Calculated properties

When Ba3 S1 Se2 in Immm (under +4.5% shear between [001] and [100]) is calculated with GLLB-SC, the m$_h$* (harmonic average over directions) is 0.614 m_0.